Q: What does HSE06 on r2SCAN geometries give for an O atom (bonded to 2 In and 2 Ga; 3.23 Å from the defect) at an O vacancy (charge +2; the missing O was bonded to 2 In, 1 Ga and 1 Zn; nearest metals Ga at 2.2 Å, Zn at 2.4 Å, In at 2.4 Å, In at 3.0 Å and Zn at 3.4 Å) in amorphous InGaZnO4 (remark: such values missed their lab check; a learned potential made the glass)?
A: The ¹⁷O quadrupole coupling constant (C_Q) is 3.24 MHz.